Zr$_3$Cu$_2$AuAl$_3$ [P$\bar{6}$2m] by r2SCAN => interband ε2 (3 eV) 14, interband ε2 (5 eV) 11
TiNbCP [P$\bar{6}$m2] by r2SCAN => interband ε2 (0.5 eV) 63, interband ε2 (0.75 eV) 47, interband ε2 (1 eV) 41, interband ε2 (1.25 eV) 33, interband ε2 (1.5 eV) 30, interband ε2 (2 eV) 22
LaMn$_2$C$_2$ [Fddd] by r2SCAN => interband ε2 (3 eV) 11, interband ε2 (5 eV) 9.7
Ca$_3$Ni$_2$Ga$_9$ [Immm] by r2SCAN => interband ε2 (3 eV) 17, interband ε2 (5 eV) 7.5